Calculated properties

When a neutral N vacancy (next to 3 Hf, 1 Nb and 2 Ti) in Hf2TiNbN4 in I-4m2 (32-atom cell, from the pure elements) is calculated with HSE06 (remark: doubtful: it includes the strain energy of another functional's geometry), the formation energy E_f is 2.61 eV.
We ran r²SCAN+SOC on the YPt2Cu(100) surface in I4/mmm (4.1 Å slab) and found that its work function φ is 3.72 eV.